Computed values

At the r²SCAN level, InBi [Pm-3m] shows a theoretical band gap of 0.0 eV.